| Formula | Case | Method | Remark | Result |
|---|---|---|---|---|
| amorphous ternary oxide containing gallium and zinc in a mole ratio of 5 to 1 | O atom (bonded to 3 Ga at 1.88 to 1.92 Å), defect-free, quenched sample 1 | r2SCAN with semicore states | such values missed their lab check; a learned potential made the glass | quadrupole coupling C_Q of ¹⁷O 5.58 MHz |
| amorphous ternary oxide containing indium and gallium in a mole ratio of 1 to 1 | O atom (bonded to 2 In and 1 Ga; 2.81 Å from the defect) at an O vacancy holding two H (charge 0; as two H on metals; the missing O was bonded to 1 In and 2 Ga; nearest metals Ga at 1.8 Å, In at 2.1 Å, Ga at 2.9 Å, Ga at 3.0 Å and Ga at 3.3 Å) | LAK on r2SCAN geometries | such values missed their lab check; a learned potential made the glass; includes a lasting rearrangement of the glass | quadrupole coupling C_Q of ¹⁷O 5.23 MHz |
| amorphous ternary oxide containing indium and zinc in a mole ratio of 5 to 1 | O atom (neighbours In at 2.03 Å (which has 5 O), In at 2.03 Å (3 O), In at 2.12 Å (5 O); 2.92 Å from the defect) at an O vacancy holding one H (charge +1; as H on metal; the missing O was bonded to 1 In and 2 Zn; nearest metals In at 1.8 Å, Zn at 2.1 Å, Zn at 2.7 Å, In at 3.6 Å and In at 3.6 Å) | r²SCAN | such values missed their lab check; a learned potential made the glass | quadrupole coupling C_Q of ¹⁷O 5.74 MHz; field-gradient asymmetry η 0.30 |
| amorphous InGaZnO4 (cooled at 3 K/ps) | O atom (bonded to 1 In, 2 Ga and 1 Zn at 1.89 to 2.45 Å), defect-free, quenched sample 4 | LAK on r2SCAN geometries | such values missed their lab check; a learned potential made the glass | quadrupole coupling C_Q of ¹⁷O 2.94 MHz |
| amorphous In-Ga-Zn oxide (In:Ga:Zn = 3:1:2) | O atom (bonded to 1 In, 1 Ga and 2 Zn; 3.10 Å from the defect) at interstitial H (charge -1; as H on metal; nearest metals Zn at 1.7 Å, In at 2.0 Å, Ga at 2.9 Å, Zn at 2.9 Å and Zn at 3.2 Å) | LAK on r2SCAN geometries | such values missed their lab check; a learned potential made the glass; usually not the lowest form at this charge | quadrupole coupling C_Q of ¹⁷O 3.09 MHz |
| In-Ga-Zn oxide (amorphous, 2:1:1 metal atomic ratio) | O atom (bonded to 3 In and 1 Zn; 3.15 Å from the defect) at an O vacancy (charge +2; the missing O was bonded to 1 In and 2 Ga; nearest metals In at 2.1 Å, Ga at 2.6 Å, Ga at 2.7 Å, Zn at 3.2 Å and In at 3.3 Å) | LAK on r2SCAN geometries | such values missed their lab check; a learned potential made the glass; the sign means little, as η is near 1 | quadrupole coupling C_Q of ¹⁷O -2.82 MHz |
| amorphous Ga-Zn oxide (Ga:Zn = 1:5) | O atom (bonded to 1 Ga and 3 Zn; 3.02 Å from the defect) at interstitial H (charge -1; as H on metal; nearest metals Zn at 1.6 Å, Zn at 1.7 Å, Zn at 3.2 Å, Zn at 3.2 Å and Zn at 3.2 Å) | LAK on r2SCAN geometries | such values missed their lab check; a learned potential made the glass; usually not the lowest form at this charge; the sign means little, as η is near 1 | quadrupole coupling C_Q of ¹⁷O -2.72 MHz |
| In-Ga-Zn oxide (amorphous, 1:2:1 metal atomic ratio) | O atom (bonded to 2 Ga and 1 Zn; 2.92 Å from the defect) at an O vacancy holding two H (charge +2; as one H on metal and a hydroxyl; the missing O was bonded to 1 Ga and 3 Zn; nearest metals Zn at 1.8 Å, Zn at 1.9 Å, Zn at 2.1 Å, Ga at 2.4 Å and In at 3.4 Å) | HSE06 on r2SCAN geometries | such values missed their lab check; a learned potential made the glass | quadrupole coupling C_Q of ¹⁷O 5.11 MHz |
| glassy In2O3 | O atom (bonded to 4 In; 3.17 Å from the defect) (the higher in coupling of 2 such) at an O vacancy (charge +2; the missing O was bonded to 3 In; nearest metals In at 2.2 Å, In at 2.4 Å, In at 2.6 Å, In at 3.2 Å and In at 3.6 Å) | HSE06 on r2SCAN geometries | such values missed their lab check; a learned potential made the glass | quadrupole coupling C_Q of ¹⁷O -1.93 MHz |
| In-Ga-Zn oxide (amorphous, 5:1:6 metal atomic ratio) | O atom (bonded to 2 In and 2 Zn; 3.37 Å from the defect) at interstitial H (charge -1; as a hydroxyl; nearest metals Zn at 2.4 Å, Ga at 2.5 Å, Zn at 2.6 Å, In at 2.8 Å and In at 3.0 Å) | LAK on r2SCAN geometries | such values missed their lab check; a learned potential made the glass; it may ionize in a larger cell; metals trap two of the electrons, and in HSE06 such forms are almost never as stable as charge +1 | quadrupole coupling C_Q of ¹⁷O 2.66 MHz |
| amorphous ternary oxide containing gallium and zinc in a mole ratio of 2 to 1 | O atom (bonded to 2 Ga and 1 Zn; 2.49 Å from the defect) at an O vacancy holding two H (charge 0; as two H on metals; the missing O was bonded to 3 Ga; nearest metals Ga at 1.9 Å, Ga at 2.0 Å, Ga at 2.4 Å, Ga at 3.3 Å and Ga at 3.4 Å) | r²SCAN | such values missed their lab check; a learned potential made the glass | quadrupole coupling C_Q of ¹⁷O 5.78 MHz; field-gradient asymmetry η 0.52 |
| amorphous ternary oxide containing indium and gallium in a mole ratio of 2 to 1 | O atom (bonded to 2 In and 1 Ga; 3.39 Å from the defect) at an O vacancy holding one H (charge +1; as H on metal; the missing O was bonded to 1 In and 2 Ga; nearest metals Ga at 2.1 Å, Ga at 2.5 Å, In at 3.1 Å, Ga at 3.2 Å and Ga at 3.6 Å) | r²SCAN | such values missed their lab check; a learned potential made the glass | quadrupole coupling C_Q of ¹⁷O 5.40 MHz; field-gradient asymmetry η 0.52 |
| amorphous ternary oxide containing indium and zinc in a mole ratio of 1 to 1 | O atom (bonded to 1 In and 3 Zn; 2.78 Å from the defect) at an O vacancy holding one H (charge -1; as H on metal; the missing O was bonded to 3 In and 1 Zn; nearest metals In at 1.7 Å, In at 2.3 Å, In at 2.5 Å, In at 2.5 Å and Zn at 3.5 Å) | HSE06 on r2SCAN geometries | such values missed their lab check; a learned potential made the glass; it may ionize in a larger cell; metals trap two of the electrons, and in HSE06 such forms are almost never as stable as charge +1 | quadrupole coupling C_Q of ¹⁷O -1.87 MHz |
| amorphous ternary oxide containing indium and zinc in a mole ratio of 1 to 5 | O atom (bonded to 5 Zn at 1.90 to 2.29 Å), defect-free, quenched sample 2 | r²SCAN | such values missed their lab check; a learned potential made the glass | quadrupole coupling C_Q of ¹⁷O 1.32 MHz; field-gradient asymmetry η 0.71 |
| In-Ga-Zn oxide (amorphous, 3:1:1 metal atomic ratio) | O atom (bonded to 2 In and 1 Ga; 3.27 Å from the defect) at an O vacancy (charge 0; the missing O was bonded to 3 In and 1 Ga; nearest metals In at 1.7 Å, Ga at 1.7 Å, In at 2.6 Å, In at 2.8 Å and In at 3.5 Å) | r²SCAN | such values missed their lab check; a learned potential made the glass | quadrupole coupling C_Q of ¹⁷O 5.68 MHz; field-gradient asymmetry η 0.68 |
| amorphous Ga2O3 | O atom (bonded to 3 Ga; 3.10 Å from the defect) at interstitial H (charge -1; as a hydroxyl; nearest metals Ga at 2.2 Å, Ga at 2.7 Å, Ga at 3.0 Å, Ga at 3.2 Å and Ga at 3.3 Å) | HSE06 on r2SCAN geometries | such values missed their lab check; a learned potential made the glass; metals trap two of the electrons, and in HSE06 such forms are almost never as stable as charge +1; includes a lasting rearrangement of the glass | quadrupole coupling C_Q of ¹⁷O 6.43 MHz |
| In-Ga-Zn oxide (amorphous, 1:1:2 metal atomic ratio) | O atom (bonded to 1 In, 1 Ga and 1 Zn; 2.87 Å from the defect) at an O vacancy (charge 0; the missing O was bonded to 2 Ga and 1 Zn; nearest metals Ga at 1.6 Å, Ga at 1.6 Å, Zn at 2.4 Å, Zn at 3.2 Å and Zn at 3.6 Å) | r²SCAN | such values missed their lab check; a learned potential made the glass | quadrupole coupling C_Q of ¹⁷O -3.10 MHz; field-gradient asymmetry η 0.65 |
| amorphous In-Ga-Zn oxide (In:Ga:Zn = 2:2:1) | O atom (of a hydroxyl; neighbours Ga at 1.83 Å (which has 4 O), In at 2.18 Å (5 O); H at 0.986 Å; 0.99 Å from the defect) at interstitial H (charge +1; as a hydroxyl; nearest metals Ga at 2.3 Å, Ga at 2.5 Å, Zn at 2.6 Å, In at 2.7 Å and Zn at 3.2 Å) | HSE06 on r2SCAN geometries | such values missed their lab check; a learned potential made the glass | quadrupole coupling C_Q of ¹⁷O 6.23 MHz; field-gradient asymmetry η 0.74 |
| amorphous ternary oxide containing indium and zinc in a mole ratio of 2 to 1 | O atom (bonded to 3 In; 3.10 Å from the defect) at an O vacancy holding one H (charge -1; as H on metal; the missing O was bonded to 3 In and 1 Zn; nearest metals In at 1.8 Å, In at 2.0 Å, Zn at 2.1 Å, In at 3.2 Å and In at 3.4 Å) | r²SCAN | such values missed their lab check; a learned potential made the glass; it may ionize in a larger cell; metals trap two of the electrons, and in HSE06 such forms are almost never as stable as charge +1; includes a lasting rearrangement of the glass | quadrupole coupling C_Q of ¹⁷O 5.35 MHz; field-gradient asymmetry η 0.21 |
| In-Ga-Zn oxide (amorphous, 2:1:2 metal atomic ratio) | O atom (bonded to 2 In and 1 Ga; 2.77 Å from the defect) at interstitial H (charge -1; as a hydroxyl; nearest metals In at 2.6 Å, In at 2.6 Å, Zn at 2.7 Å, Zn at 2.8 Å and Zn at 3.0 Å) | r²SCAN | such values missed their lab check; a learned potential made the glass; it may ionize in a larger cell; metals trap two of the electrons, and in HSE06 such forms are almost never as stable as charge +1; includes a lasting rearrangement of the glass | quadrupole coupling C_Q of ¹⁷O 5.88 MHz; field-gradient asymmetry η 0.11 |
| In-Ga-Zn oxide (amorphous, 4:2:3 metal atomic ratio) | O atom (bonded to 2 In and 2 Zn; to 2 In and 1 Zn without the defect; 3.08 Å from the defect) at interstitial H (charge -1; as H on metal; nearest metals In at 2.0 Å, In at 2.0 Å, In at 2.3 Å, Zn at 3.0 Å and Zn at 3.0 Å) | HSE06 on r2SCAN geometries | such values missed their lab check; a learned potential made the glass; usually not the lowest form at this charge; includes a lasting rearrangement of the glass | quadrupole coupling C_Q of ¹⁷O 3.15 MHz |
| In-Ga-Zn oxide (amorphous, 1:1:4 metal atomic ratio) | O atom (bonded to 1 Ga and 2 Zn; 3.11 Å from the defect) at interstitial H (charge -1; as a hydroxyl; nearest metals Zn at 2.2 Å, Zn at 2.4 Å, Zn at 2.4 Å, Ga at 2.6 Å and In at 2.9 Å) | LAK on r2SCAN geometries | such values missed their lab check; a learned potential made the glass; it may ionize in a larger cell; metals trap two of the electrons, and in HSE06 such forms are almost never as stable as charge +1 | quadrupole coupling C_Q of ¹⁷O 3.62 MHz |
| In-Ga-Zn oxide (amorphous, 2:3:1 metal atomic ratio) | O atom (bonded to 4 In at 2.07 to 2.33 Å), defect-free, quenched sample 1 | r2SCAN with semicore states | such values missed their lab check; a learned potential made the glass | quadrupole coupling C_Q of ¹⁷O -2.35 MHz |
| amorphous ternary oxide containing indium and gallium in a mole ratio of 1 to 5 | O atom (bonded to 1 In and 2 Ga; 2.83 Å from the defect) at an O vacancy holding one H (charge +1; as H on metal; the missing O was bonded to 3 Ga; nearest metals Ga at 1.8 Å, Ga at 2.2 Å, Ga at 2.3 Å, Ga at 2.8 Å and Ga at 3.4 Å) | LAK on r2SCAN geometries | such values missed their lab check; a learned potential made the glass; the sign means little, as η is near 1 | quadrupole coupling C_Q of ¹⁷O 5.19 MHz |